According to r2SCAN+rVV10, trigonal PbCdPo₂ [No. 156] has a bulk modulus B of 34 GPa.